Heusler TaRu2Al (space group Fm-3m)
functional: HSE
remark: without LO-TO splitting
highest-frequency Γ mode without LO–TO splitting: 310 1/cm

Hf5TiS6 (space group P-62m), -1% biaxial strain in the (0001) plane
functional: r²SCAN
remark: without LO-TO splitting
highest-frequency Γ mode without LO–TO splitting: 366 1/cm

orthorhombic barium zinc sulfide Ba2Zn3S5 (space group Cmmm, no. 65)
functional: HSE
heat of formation: -1.20 eV/atom

tetragonal dimanganese arsenide (space group P4/nmm, no. 129), uniaxial [100] strain of +3%
functional: r²SCAN
remark: without LO-TO splitting
highest-frequency Γ mode without LO–TO splitting: 261 1/cm

rhombohedral indium aluminum nitride In4AlN5 (space group R3m, no. 160), uniaxial [1-100] strain of -4.5%
functional: r²SCAN
lowest q = 0 optical phonon frequency ν_opt (minus sign if imaginary): 50.15 1/cm

CaPdH6 (space group R-3m)
functional: PBEsol+SOC
remark: without LO-TO splitting
highest-frequency Γ mode without LO–TO splitting: 1975 1/cm

orthorhombic Sr-Cu-In compound Sr2Cu2In (space group Immm, no. 71)
functional: GGA-PBEsol
bulk modulus: 43 GPa

monoclinic ZnTeO4 (space group P2/c, no. 13)
functional: GGA-PBEsol
mean atomic volume: 11.2 A^3/atom